Computed values

Q: What does r2SCAN give for Zr6CuGa2 in P-62m?
A: The E_form is -0.36 eV atom⁻¹.